Relaxed structures from a DFT study of Cr on Si's site at the Si core of the basal 90° Shockley partial in SiC (P63mc)

They can include metastable forms and reference structures, such as a clean host or a free molecule. Learned potentials proposed many of the starting structures, and made any amorphous part.

The defect in the dipole's cell (C448CrSi447, charge +2, net moment 2 μB), relaxed in r2SCAN:
896
Lattice="19.5527 -20.1928 -1.5565 17.7566 20.1928 1.5522 0 0 12.3107" pbc="T T T"
Si 8.971 -2.384 -0.185
C 8.886 -5.502 -0.064
C 17.579 -17.954 -0.018
Si 19.381 -17.334 -0.011
C 19.459 -15.444 -0.013
Si 15.962 -14.764 -0.013
Si 21.251 -14.822 -0.012
C 15.98 -12.886 -0.014
C 21.285 -12.922 -0.014
Si 14.215 -12.253 -0.014
Si 19.517 -12.283 -0.013
Si 24.854 -12.316 -0.02
C 14.207 -10.388 -0.015
C 19.52 -10.394 -0.011
C 24.863 -10.405 -0.014
Si 12.43 -9.778 -0.017
Si 17.744 -9.758 -0.011
Si 23.08 -9.765 -0.011
Si 28.431 -9.768 -0.015
C 12.41 -7.909 -0.021
C 17.718 -7.869 -0.01
C 23.067 -7.855 -0.007
C 28.433 -7.834 -0.008
Si 8.88 -7.349 -0.037
Si 14.169 -7.274 -0.013
Si 19.486 -7.242 -0.007
Si 24.846 -7.219 -0.007
Si 30.22 -7.203 -0.011
C 14.127 -5.4 -0.008
C 19.432 -5.353 -0.004
C 24.812 -5.31 -0.001
C 30.23 -5.263 -0.009
Si 10.641 -4.883 -0.019
Si 5.404 -4.813 -0.023
Si 15.872 -4.744 -0.004
Si 21.195 -4.714 -0.003
Si 26.593 -4.66 0.014
Si 32.052 -4.678 -0.009
C 10.65 -3.053 -0.008
C 5.483 -2.926 -0.02
C 15.774 -2.854 0.006
C 21.087 -2.819 -0.002
C 26.527 -2.741 0.04
C 32.105 -2.746 -0.011
Si 13.988 -2.25 0.006
Si 3.784 -2.239 0.009
Si 19.267 -2.202 0.003
Si 24.653 -2.154 0.014
Si 30.291 -2.123 -0.016
C 13.79 -0.363 0.031
C 19.076 -0.316 0.008
C 24.424 -0.268 0.03
C 35.994 -0.297 -0.01
C 4.048 -0.347 0.069
Si 5.931 0.242 0.122
Si 11.995 0.231 0.073
Si 9.407 0.205 1.203
C 8.067 -3.027 1.362
C 8.972 2.096 1.413
C 20.231 -17.978 1.53
C 22.122 -15.467 1.528
C 16.813 -15.421 1.524
Si 23.925 -14.854 1.521
Si 18.595 -14.799 1.526
C 13.333 -12.865 1.524
C 18.627 -12.907 1.526
C 23.955 -12.943 1.521
Si 16.864 -12.268 1.527
Si 22.181 -12.299 1.525
C 11.551 -10.402 1.522
C 16.861 -10.39 1.527
C 22.189 -10.4 1.528
C 27.538 -10.412 1.523
Si 9.772 -9.802 1.519
Si 15.086 -9.764 1.526
Si 20.407 -9.763 1.529
Si 25.757 -9.765 1.526
C 9.763 -7.94 1.508
C 15.061 -7.885 1.525
C 20.386 -7.865 1.532
C 25.753 -7.842 1.532
Si 11.527 -7.318 1.524
Si 16.822 -7.251 1.53
Si 22.16 -7.236 1.533
Si 27.536 -7.201 1.535
C 6.252 -5.457 1.514
C 11.506 -5.459 1.529
C 16.77 -5.368 1.534
C 22.11 -5.34 1.537
C 27.525 -5.274 1.546
Si 8.025 -4.875 1.456
Si 13.239 -4.781 1.531
Si 18.523 -4.726 1.536
Si 23.88 -4.697 1.539
Si 29.324 -4.63 1.538
C 2.878 -2.871 1.539
C 13.166 -2.892 1.544
C 18.414 -2.834 1.541
C 23.776 -2.799 1.542
C 29.33 -2.668 1.54
Si 6.368 -2.358 1.525
Si 11.394 -2.308 1.528
Si 16.611 -2.215 1.546
Si 21.94 -2.191 1.541
Si 33.089 -2.166 1.525
C 1.335 -0.316 1.548
C 21.733 -0.306 1.54
C 33.338 -0.264 1.499
Si 19.918 0.324 1.545
Si 25.28 0.416 1.55
Si 35.17 0.352 1.522
Si 30.104 0.588 1.549
C 3.353 2.193 1.549
C 19.752 2.215 1.546
C 30.127 2.396 1.547
Si 5.186 2.795 1.543
Si 10.759 2.757 1.516
Si 16.165 2.822 1.549
Si 21.496 2.857 1.546
Si 31.912 2.968 1.547
C 5.251 4.695 1.535
C 10.693 4.66 1.532
C 16.077 4.713 1.544
C 21.415 4.739 1.545
C 26.699 4.81 1.546
C 31.943 4.824 1.538
Si 7.061 5.304 1.508
Si 12.475 5.316 1.541
Si 17.847 5.354 1.544
Si 23.165 5.388 1.547
Si 28.439 5.474 1.538
C 7.079 7.226 1.527
C 12.447 7.229 1.541
C 17.804 7.25 1.543
C 23.13 7.268 1.542
C 28.434 7.33 1.536
Si 10.657 7.852 1.538
Si 16.017 7.871 1.543
Si 21.349 7.881 1.543
Si 26.657 7.919 1.539
C 10.657 9.774 1.542
C 16.007 9.768 1.544
C 21.332 9.76 1.541
C 26.646 9.777 1.533
Si 14.228 10.405 1.544
Si 19.56 10.394 1.542
Si 24.868 10.383 1.537
C 24.864 12.249 1.533
C 14.244 12.318 1.546
C 19.569 12.286 1.543
Si 16.035 12.932 1.546
Si 21.346 12.897 1.54
C 16.082 14.832 1.548
C 21.383 14.78 1.541
Si 17.883 15.451 1.548
Si 27.445 -2.103 1.587
C 11.157 -0.418 1.594
C 16.403 -0.33 1.563
Si 3.15 0.302 1.566
Si 14.578 0.287 1.586
C 14.393 2.18 1.552
C 25.026 2.274 1.554
Si 26.739 2.938 1.562
C 17.987 17.35 1.554
Si 16.241 17.998 1.55
C 27.301 -0.192 1.704
C 6.741 -0.523 1.757
C 8.274 -0.526 2.47
Si 8.804 -2.356 2.905
Si 8.88 -7.337 3.043
C 8.875 -5.478 3.019
Si 10.614 -4.827 3.049
C 30.781 -0.23 3
Si 7.946 2.718 2.971
C 7.958 4.64 3.026
C 17.576 -17.959 3.062
Si 19.374 -17.336 3.067
C 19.456 -15.446 3.065
Si 15.957 -14.771 3.064
Si 21.247 -14.822 3.065
C 15.979 -12.89 3.064
C 21.284 -12.922 3.064
Si 14.215 -12.26 3.065
Si 19.515 -12.284 3.066
Si 24.857 -12.318 3.058
C 14.209 -10.394 3.065
C 19.519 -10.395 3.067
C 24.865 -10.406 3.065
Si 12.433 -9.784 3.061
Si 17.743 -9.76 3.067
Si 23.081 -9.765 3.067
Si 28.431 -9.767 3.064
C 12.417 -7.919 3.057
C 17.717 -7.871 3.069
C 23.067 -7.856 3.071
C 28.434 -7.833 3.073
Si 14.171 -7.275 3.063
Si 19.485 -7.243 3.071
Si 24.846 -7.219 3.072
Si 30.221 -7.202 3.07
C 14.131 -5.401 3.065
C 19.43 -5.354 3.075
C 24.81 -5.311 3.078
C 30.236 -5.265 3.073
Si 5.405 -4.819 3.063
Si 15.871 -4.742 3.073
Si 21.192 -4.716 3.077
Si 26.59 -4.655 3.087
Si 32.064 -4.687 3.07
C 5.489 -2.941 3.072
C 10.572 -2.933 3.057
C 15.771 -2.849 3.082
C 21.081 -2.822 3.08
C 32.137 -2.779 3.068
C 26.512 -2.739 3.106
Si 3.779 -2.249 3.079
Si 13.979 -2.244 3.088
Si 19.264 -2.202 3.081
Si 24.645 -2.16 3.08
Si 30.355 -2.107 3.058
C 3.966 -0.35 3.109
C 13.706 -0.362 3.143
C 19.066 -0.317 3.078
C 24.41 -0.275 3.056
C 35.987 -0.297 3.071
Si 5.764 0.24 3.146
Si 0.503 0.325 3.091
Si 17.259 0.312 3.089
Si 22.566 0.346 3.067
Si 32.57 0.389 3.053
C 6.069 2.13 3.067
C 11.67 2.122 3.088
C 17.086 2.205 3.085
C 22.393 2.233 3.081
C 32.717 2.274 3.071
C 27.562 2.39 3.143
Si 2.493 2.831 3.091
Si 13.462 2.784 3.092
Si 18.841 2.841 3.082
Si 24.123 2.888 3.091
Si 34.502 2.888 3.077
Si 29.286 3.041 3.105
C 13.384 4.683 3.082
C 18.754 4.727 3.082
C 24.06 4.765 3.084
C 29.314 4.874 3.077
Si 9.764 5.277 3.066
Si 15.164 5.336 3.084
Si 20.513 5.369 3.081
Si 25.803 5.427 3.084
Si 31.082 5.465 3.08
C 9.761 7.208 3.075
C 15.126 7.241 3.082
C 20.471 7.257 3.08
C 25.782 7.296 3.077
Si 7.98 7.857 3.07
Si 13.336 7.861 3.082
Si 18.689 7.876 3.081
Si 24.003 7.896 3.078
Si 29.315 7.934 3.077
C 13.331 9.772 3.082
C 18.674 9.764 3.081
C 23.987 9.763 3.076
Si 11.551 10.419 3.081
Si 16.899 10.4 3.082
Si 22.213 10.386 3.079
C 16.914 12.301 3.083
C 22.215 12.267 3.078
C 11.56 12.352 3.085
Si 18.697 12.917 3.082
Si 23.988 12.868 3.071
Si 13.358 12.957 3.082
C 18.745 14.81 3.085
C 13.392 14.869 3.082
Si 20.533 15.426 3.083
Si 15.208 15.472 3.085
C 15.299 17.378 3.085
Si 18.902 17.98 3.093
Si 11.825 0.222 3.189
Si 27.775 0.559 3.409
Si 8.339 0.214 4.293
C 8.053 -3.006 4.496
Si 29.923 0.542 4.46
C 8.799 2.081 4.503
C 20.229 -17.978 4.605
C 22.121 -15.466 4.602
C 16.808 -15.429 4.601
Si 23.923 -14.852 4.596
Si 18.591 -14.803 4.604
C 13.327 -12.88 4.602
C 18.625 -12.91 4.604
C 23.954 -12.942 4.597
Si 16.862 -12.272 4.604
Si 22.181 -12.298 4.602
C 11.552 -10.402 4.599
C 16.86 -10.392 4.605
C 22.189 -10.399 4.606
C 27.538 -10.414 4.599
Si 9.773 -9.803 4.593
Si 15.086 -9.764 4.603
Si 20.408 -9.762 4.606
Si 25.758 -9.764 4.604
C 9.764 -7.942 4.581
C 15.061 -7.884 4.604
C 20.387 -7.863 4.609
C 25.754 -7.839 4.61
Si 11.526 -7.315 4.587
Si 16.821 -7.25 4.607
Si 22.162 -7.233 4.611
Si 27.536 -7.194 4.615
C 6.252 -5.463 4.596
C 11.504 -5.453 4.582
C 16.769 -5.367 4.612
C 22.114 -5.336 4.616
C 27.522 -5.257 4.627
Si 8.017 -4.866 4.555
Si 13.245 -4.792 4.604
Si 18.522 -4.725 4.615
Si 23.885 -4.69 4.619
Si 29.319 -4.612 4.608
C 2.88 -2.865 4.619
C 13.181 -2.913 4.616
C 18.413 -2.832 4.62
C 23.786 -2.788 4.626
C 29.311 -2.623 4.602
Si 11.413 -2.361 4.628
Si 6.372 -2.299 4.608
Si 16.612 -2.214 4.622
Si 21.937 -2.183 4.619
Si 33.105 -2.173 4.602
C 1.347 -0.316 4.64
C 16.417 -0.328 4.629
C 21.705 -0.3 4.597
C 33.341 -0.275 4.597
Si 14.603 0.289 4.644
Si 19.901 0.325 4.612
Si 35.156 0.346 4.612
Si 25.108 0.371 4.642
C 3.367 2.187 4.633
C 14.409 2.182 4.625
C 19.741 2.217 4.619
C 24.98 2.268 4.642
C 30.136 2.382 4.609
Si 10.69 2.684 4.6
Si 5.206 2.78 4.627
Si 16.173 2.825 4.624
Si 21.483 2.859 4.617
Si 31.894 2.947 4.614
C 10.66 4.62 4.611
C 5.258 4.685 4.615
C 16.082 4.715 4.621
C 21.411 4.742 4.618
C 26.676 4.834 4.638
C 31.943 4.814 4.613
Si 7.068 5.291 4.588
Si 12.459 5.296 4.618
Si 17.85 5.355 4.621
Si 23.157 5.401 4.615
Si 28.432 5.466 4.625
C 7.082 7.218 4.604
C 12.439 7.217 4.618
C 17.806 7.251 4.621
C 23.127 7.277 4.615
C 28.432 7.325 4.618
Si 10.655 7.852 4.615
Si 16.018 7.871 4.62
Si 21.347 7.884 4.618
Si 26.654 7.917 4.616
C 10.657 9.774 4.618
C 16.007 9.769 4.62
C 21.331 9.762 4.618
C 26.644 9.774 4.61
Si 14.229 10.407 4.619
Si 19.559 10.394 4.62
Si 24.868 10.385 4.613
C 14.244 12.32 4.62
C 19.568 12.286 4.621
C 24.865 12.254 4.61
Si 16.036 12.932 4.621
Si 21.344 12.896 4.618
C 16.083 14.832 4.622
C 21.382 14.778 4.62
Si 17.884 15.452 4.624
C 17.987 17.353 4.629
Si 16.239 17.997 4.626
Si 27.358 -2.078 4.669
C 6.59 -0.403 4.688
Si 3.176 0.297 4.666
Si 26.68 2.98 4.663
C 11.027 -0.531 4.838
C 26.884 -0.238 4.82
C 9.483 -0.553 5.513
Si 8.972 -2.384 5.97
C 17.577 -17.96 6.135
Si 19.375 -17.338 6.142
C 19.457 -15.447 6.142
Si 15.948 -14.782 6.138
Si 21.249 -14.823 6.142
C 15.974 -12.897 6.141
C 21.285 -12.923 6.142
Si 14.212 -12.26 6.138
Si 19.516 -12.285 6.142
Si 24.855 -12.316 6.136
C 14.206 -10.392 6.14
C 19.52 -10.395 6.144
C 24.864 -10.404 6.142
Si 12.43 -9.779 6.137
Si 17.743 -9.759 6.143
Si 23.082 -9.762 6.144
Si 28.432 -9.77 6.139
C 12.41 -7.909 6.134
C 17.718 -7.869 6.146
C 23.07 -7.851 6.149
C 28.437 -7.839 6.146
Si 8.88 -7.35 6.118
Si 14.169 -7.274 6.142
Si 19.485 -7.241 6.148
Si 30.227 -7.212 6.136
C 8.886 -5.502 6.091
C 14.128 -5.399 6.148
C 30.248 -5.287 6.13
Si 10.641 -4.883 6.136
Si 5.404 -4.813 6.133
Si 32.068 -4.691 6.14
C 10.65 -3.053 6.147
C 5.483 -2.926 6.136
C 32.145 -2.779 6.133
Si 30.361 -2.115 6.118
C 24.238 -0.274 6.142
C 35.989 -0.3 6.148
C 30.63 -0.217 6.05
Si 32.487 0.383 6.112
C 11.697 2.123 6.144
C 32.7 2.263 6.144
Si 7.957 2.721 6.091
C 7.962 4.643 6.126
Si 9.764 5.281 6.145
Si 7.98 7.857 6.146
Si 24.851 -7.212 6.15
C 19.431 -5.351 6.153
C 24.82 -5.298 6.159
Si 15.872 -4.743 6.152
Si 21.192 -4.712 6.155
Si 26.604 -4.638 6.184
C 15.775 -2.852 6.161
C 21.08 -2.815 6.159
C 26.551 -2.697 6.241
Si 3.782 -2.239 6.165
Si 13.989 -2.25 6.162
Si 19.262 -2.198 6.16
Si 24.629 -2.134 6.184
C 13.793 -0.363 6.187
C 4.046 -0.347 6.225
C 19.068 -0.312 6.164
Si 11.996 0.231 6.229
Si 0.491 0.325 6.166
Si 17.25 0.313 6.173
Si 22.491 0.346 6.15
C 6.1 2.139 6.183
C 17.083 2.205 6.166
C 22.361 2.239 6.158
C 27.525 2.358 6.211
Si 2.488 2.833 6.165
Si 13.475 2.796 6.156
Si 18.84 2.84 6.163
Si 24.074 2.932 6.155
Si 34.488 2.879 6.152
Si 29.271 2.962 6.162
C 13.39 4.69 6.157
C 18.755 4.727 6.161
C 24.041 4.797 6.154
C 29.302 4.827 6.158
Si 15.169 5.339 6.159
Si 20.513 5.369 6.16
Si 31.07 5.441 6.153
Si 25.787 5.451 6.166
C 9.762 7.21 6.152
C 15.129 7.242 6.159
C 20.472 7.257 6.159
C 25.776 7.312 6.158
Si 13.338 7.86 6.156
Si 18.689 7.876 6.16
Si 23.997 7.901 6.156
Si 29.315 7.934 6.154
C 13.333 9.77 6.157
C 18.674 9.764 6.159
C 23.984 9.766 6.153
Si 11.553 10.415 6.156
Si 16.899 10.4 6.159
Si 22.211 10.388 6.157
C 11.566 12.34 6.157
C 16.913 12.301 6.16
C 22.214 12.268 6.156
Si 18.696 12.918 6.16
Si 23.988 12.865 6.151
Si 13.361 12.951 6.16
C 18.744 14.811 6.162
C 13.4 14.858 6.16
Si 20.533 15.429 6.161
Si 15.212 15.468 6.162
C 15.311 17.371 6.163
Si 18.903 17.98 6.173
Si 5.931 0.242 6.278
Si 27.166 0.548 6.508
Si 9.408 0.205 7.358
C 8.067 -3.027 7.517
Si 8.025 -4.875 7.611
Si 29.928 0.409 7.638
Si 25.08 0.534 7.589
C 8.973 2.096 7.569
C 20.228 -17.979 7.685
C 22.121 -15.467 7.683
C 16.812 -15.424 7.677
Si 23.924 -14.854 7.676
Si 18.593 -14.801 7.678
C 13.331 -12.869 7.678
C 18.626 -12.908 7.68
C 23.954 -12.943 7.676
Si 16.863 -12.269 7.677
Si 22.181 -12.298 7.68
C 11.551 -10.401 7.677
C 16.861 -10.391 7.68
C 22.189 -10.398 7.683
C 27.539 -10.414 7.677
Si 9.772 -9.801 7.675
Si 15.086 -9.764 7.678
Si 20.408 -9.762 7.683
Si 25.758 -9.765 7.681
C 9.763 -7.939 7.664
C 15.062 -7.885 7.68
C 20.387 -7.863 7.686
C 25.757 -7.841 7.687
Si 11.527 -7.317 7.679
Si 16.822 -7.25 7.684
Si 22.161 -7.232 7.688
Si 27.543 -7.205 7.688
C 6.252 -5.456 7.669
C 11.506 -5.459 7.684
C 16.77 -5.367 7.69
C 22.112 -5.336 7.693
C 27.549 -5.281 7.696
Si 13.239 -4.781 7.686
Si 18.523 -4.724 7.693
Si 23.881 -4.688 7.696
Si 29.371 -4.67 7.684
C 2.876 -2.87 7.696
C 13.167 -2.891 7.699
C 18.413 -2.83 7.7
C 23.769 -2.791 7.706
C 29.441 -2.765 7.681
Si 6.368 -2.359 7.681
Si 11.394 -2.307 7.683
Si 16.611 -2.214 7.704
Si 21.932 -2.181 7.702
Si 33.098 -2.174 7.678
Si 27.647 -2.119 7.736
C 11.158 -0.418 7.75
C 1.33 -0.316 7.705
C 16.407 -0.328 7.723
C 21.705 -0.297 7.709
C 33.323 -0.275 7.657
Si 3.147 0.302 7.722
Si 14.579 0.288 7.744
Si 19.904 0.327 7.71
Si 35.147 0.345 7.678
C 3.352 2.193 7.705
C 14.395 2.18 7.709
C 19.741 2.218 7.705
C 30.096 2.294 7.691
C 24.924 2.385 7.708
Si 5.185 2.794 7.699
Si 10.759 2.757 7.672
Si 16.167 2.822 7.706
Si 21.482 2.862 7.703
Si 31.869 2.913 7.683
Si 26.663 3.015 7.722
C 5.251 4.695 7.69
C 10.694 4.66 7.687
C 16.079 4.713 7.7
C 21.411 4.744 7.703
C 31.928 4.79 7.69
C 26.675 4.857 7.713
Si 7.06 5.304 7.663
Si 12.476 5.316 7.696
Si 17.85 5.354 7.701
Si 23.156 5.403 7.704
Si 28.432 5.475 7.689
C 7.079 7.226 7.682
C 12.448 7.228 7.696
C 17.806 7.25 7.699
C 23.127 7.279 7.699
C 28.432 7.331 7.69
Si 10.658 7.851 7.693
Si 16.018 7.87 7.699
Si 21.347 7.885 7.699
Si 26.654 7.923 7.696
C 10.659 9.773 7.696
C 16.007 9.768 7.699
C 21.33 9.762 7.696
C 26.645 9.779 7.689
Si 14.229 10.404 7.698
Si 19.558 10.395 7.698
Si 24.866 10.383 7.692
C 24.863 12.25 7.688
C 14.244 12.315 7.699
C 19.568 12.287 7.699
Si 16.035 12.931 7.7
Si 21.344 12.898 7.696
C 16.082 14.83 7.702
C 21.382 14.78 7.697
Si 17.883 15.45 7.702
C 17.987 17.349 7.708
Si 16.24 17.995 7.704
C 28.186 -0.254 7.825
C 6.741 -0.523 7.913
C 8.274 -0.526 8.625
Si 8.805 -2.356 9.06
Si 7.947 2.718 9.127
C 17.573 -17.955 9.216
Si 19.375 -17.334 9.221
C 19.456 -15.444 9.219
Si 15.966 -14.76 9.214
Si 21.248 -14.821 9.219
C 15.983 -12.884 9.219
C 21.284 -12.921 9.219
Si 14.217 -12.257 9.216
Si 19.516 -12.283 9.219
Si 24.857 -12.318 9.213
C 14.209 -10.392 9.218
C 19.52 -10.394 9.221
C 24.865 -10.406 9.219
Si 12.433 -9.783 9.216
Si 17.743 -9.759 9.22
Si 23.082 -9.764 9.222
Si 28.432 -9.77 9.219
C 12.417 -7.919 9.213
C 17.717 -7.869 9.223
C 23.07 -7.852 9.225
C 28.437 -7.84 9.227
Si 8.88 -7.336 9.198
Si 14.171 -7.275 9.217
Si 19.485 -7.241 9.225
Si 24.85 -7.215 9.226
Si 30.227 -7.215 9.229
C 8.875 -5.478 9.174
C 14.13 -5.4 9.221
C 19.431 -5.352 9.23
C 24.821 -5.302 9.228
C 30.249 -5.291 9.237
Si 5.404 -4.818 9.219
Si 10.614 -4.827 9.204
Si 15.871 -4.741 9.229
Si 21.193 -4.712 9.233
Si 26.607 -4.652 9.22
Si 32.072 -4.697 9.227
C 5.488 -2.941 9.227
C 10.572 -2.933 9.212
C 15.771 -2.849 9.239
C 21.082 -2.817 9.241
C 32.154 -2.789 9.232
C 26.559 -2.716 9.205
Si 3.778 -2.249 9.235
Si 13.979 -2.244 9.244
Si 19.265 -2.2 9.241
Si 24.671 -2.131 9.208
Si 30.382 -2.128 9.221
C 35.975 -0.297 9.23
C 24.429 -0.243 9.195
C 30.756 -0.238 9.175
Si 0.497 0.325 9.248
Si 22.573 0.356 9.227
Si 32.54 0.385 9.203
C 6.069 2.13 9.222
C 11.67 2.122 9.243
C 17.088 2.205 9.245
C 22.377 2.24 9.246
C 32.715 2.268 9.22
Si 2.491 2.831 9.246
Si 13.462 2.784 9.248
Si 18.843 2.841 9.244
Si 34.497 2.885 9.222
Si 29.293 3.023 9.211
C 7.958 4.641 9.181
C 13.385 4.683 9.238
C 18.756 4.727 9.241
C 29.31 4.863 9.223
Si 9.764 5.277 9.221
Si 15.166 5.335 9.24
Si 20.514 5.369 9.242
Si 31.081 5.458 9.225
C 9.761 7.208 9.23
C 15.127 7.24 9.238
C 20.472 7.257 9.239
C 25.778 7.312 9.239
Si 7.98 7.857 9.225
Si 13.337 7.86 9.237
Si 18.689 7.876 9.238
Si 23.998 7.901 9.239
Si 29.316 7.935 9.229
C 13.333 9.771 9.238
C 18.673 9.765 9.237
C 23.984 9.766 9.233
Si 11.553 10.416 9.236
Si 16.899 10.4 9.238
Si 22.211 10.389 9.235
C 11.563 12.345 9.239
C 16.912 12.301 9.239
C 22.214 12.269 9.234
Si 18.696 12.918 9.239
Si 23.987 12.868 9.227
Si 13.36 12.951 9.238
C 18.743 14.81 9.241
C 13.397 14.859 9.239
Si 20.532 15.427 9.239
Si 15.21 15.469 9.241
C 15.307 17.373 9.242
Si 18.899 17.979 9.249
C 3.966 -0.351 9.264
C 13.706 -0.362 9.299
C 19.075 -0.315 9.25
Si 5.764 0.24 9.301
Si 11.825 0.222 9.345
Si 17.263 0.313 9.254
C 27.544 2.387 9.256
Si 24.086 2.932 9.258
C 24.047 4.797 9.255
Si 25.792 5.45 9.252
Si 27.77 0.577 9.428
Si 8.339 0.214 10.448
Si 29.993 0.607 10.623
Si 9.773 -9.802 10.75
C 9.764 -7.941 10.737
Si 11.526 -7.315 10.743
C 11.504 -5.453 10.737
Si 8.017 -4.866 10.71
C 8.053 -3.005 10.651
C 8.799 2.081 10.658
C 30.167 2.425 10.747
Si 31.918 2.977 10.748
Si 7.068 5.291 10.743
C 20.229 -17.976 10.759
Si 16.751 -17.296 10.756
C 22.121 -15.465 10.757
C 16.813 -15.417 10.757
Si 23.924 -14.852 10.751
Si 18.597 -14.798 10.759
C 13.334 -12.865 10.757
C 18.628 -12.906 10.759
C 23.954 -12.942 10.752
Si 16.866 -12.265 10.758
Si 22.181 -12.298 10.757
C 11.552 -10.401 10.755
C 16.861 -10.388 10.76
C 22.189 -10.399 10.76
C 27.538 -10.414 10.755
Si 15.086 -9.762 10.757
Si 20.408 -9.761 10.761
Si 25.758 -9.766 10.759
C 15.061 -7.883 10.758
C 20.388 -7.862 10.764
C 25.754 -7.842 10.764
Si 16.822 -7.25 10.762
Si 22.163 -7.231 10.765
Si 27.535 -7.2 10.764
C 6.253 -5.463 10.751
C 16.769 -5.367 10.767
C 22.119 -5.333 10.768
C 27.522 -5.265 10.771
Si 13.245 -4.792 10.76
Si 18.522 -4.726 10.77
Si 23.892 -4.685 10.767
Si 29.32 -4.629 10.759
C 2.879 -2.865 10.775
C 13.181 -2.913 10.771
C 18.412 -2.834 10.777
C 23.806 -2.776 10.764
C 29.31 -2.646 10.751
Si 11.413 -2.361 10.783
Si 6.372 -2.299 10.763
Si 16.612 -2.215 10.778
Si 21.955 -2.184 10.772
Si 33.093 -2.17 10.767
Si 27.376 -2.132 10.786
C 6.591 -0.403 10.842
C 1.348 -0.316 10.793
C 16.417 -0.33 10.787
C 21.764 -0.298 10.78
C 26.926 -0.274 10.762
C 33.312 -0.268 10.766
Si 3.177 0.298 10.82
Si 14.603 0.289 10.8
Si 19.928 0.326 10.783
Si 25.174 0.406 10.785
Si 35.156 0.353 10.772
C 3.366 2.187 10.788
C 14.409 2.182 10.782
C 19.75 2.216 10.785
C 24.998 2.282 10.781
Si 10.69 2.684 10.755
Si 5.206 2.78 10.782
Si 16.174 2.825 10.781
Si 21.492 2.857 10.787
Si 26.705 2.971 10.805
C 10.66 4.62 10.766
C 5.258 4.685 10.77
C 16.082 4.715 10.778
C 21.414 4.741 10.783
C 26.686 4.83 10.786
C 31.954 4.832 10.764
Si 12.459 5.296 10.773
Si 17.85 5.355 10.779
Si 23.159 5.401 10.79
Si 28.437 5.472 10.77
C 7.082 7.218 10.76
C 12.44 7.217 10.774
C 17.806 7.251 10.777
C 23.127 7.277 10.781
C 28.434 7.329 10.769
Si 10.656 7.852 10.77
Si 16.018 7.871 10.776
Si 21.347 7.885 10.778
Si 26.655 7.921 10.775
C 10.658 9.774 10.775
C 16.007 9.769 10.776
C 21.331 9.762 10.774
C 26.645 9.777 10.767
Si 14.229 10.407 10.777
Si 19.558 10.394 10.776
Si 24.868 10.385 10.77
C 14.243 12.32 10.78
C 19.568 12.286 10.776
C 24.865 12.254 10.765
Si 16.035 12.933 10.779
Si 21.344 12.896 10.774
C 16.081 14.833 10.781
C 21.382 14.778 10.775
Si 17.882 15.452 10.781
C 17.984 17.354 10.788
Si 16.234 17.997 10.784
C 11.027 -0.531 10.994
C 9.483 -0.553 11.669
Cr 28.03 0.384 12.235
Si 7.957 2.721 12.246
C 30.448 -0.197 12.255
Si 0.497 0.327 12.32
Si 17.254 0.312 12.328
Si 22.586 0.346 12.332
Si 32.557 0.442 12.291
C 6.1 2.139 12.338
C 11.696 2.123 12.299
C 17.085 2.204 12.323
C 22.4 2.233 12.324
C 27.601 2.338 12.315
C 32.703 2.297 12.304
Si 2.49 2.835 12.32
Si 13.474 2.796 12.311
Si 18.843 2.839 12.321
Si 24.127 2.893 12.327
Si 29.304 3.021 12.293
C 7.962 4.643 12.281
C 13.389 4.69 12.313
C 18.755 4.726 12.318
C 24.062 4.768 12.323
C 29.321 4.864 12.307
Si 9.764 5.281 12.3
Si 15.167 5.339 12.314
Si 20.513 5.367 12.319
Si 25.804 5.432 12.326
Si 31.087 5.464 12.305
C 9.762 7.21 12.308
C 15.128 7.242 12.314
C 20.471 7.256 12.316
C 25.781 7.299 12.315
Si 7.98 7.857 12.302
Si 13.337 7.86 12.312
Si 18.688 7.876 12.316
Si 24.002 7.898 12.316
Si 29.317 7.936 12.308
C 13.333 9.77 12.314
C 18.674 9.764 12.315
C 23.987 9.764 12.31
Si 11.553 10.415 12.316
Si 16.899 10.4 12.315
Si 22.213 10.387 12.312
C 11.564 12.342 12.323
C 16.913 12.302 12.317
C 22.215 12.267 12.311
Si 18.697 12.918 12.316
Si 23.989 12.866 12.306
Si 13.36 12.953 12.321
C 18.744 14.811 12.318
C 13.396 14.864 12.327
Si 20.533 15.429 12.317
Si 15.209 15.471 12.322
C 15.302 17.378 12.327
Si 18.903 17.98 12.328
